Simulation summary

Formula & Space group & Case & Theory & Density of states within about 0.2 eV of the Fermi energy [states/eV per atom] \\
\hline
RhAgNiAl5 & P3m1 & at 2 GPa & HSE12s & 0.191 \\
Al1 Ba6 Bi1 Sb1 & P$\bar{6}$ & - & LDA & 1.009 \\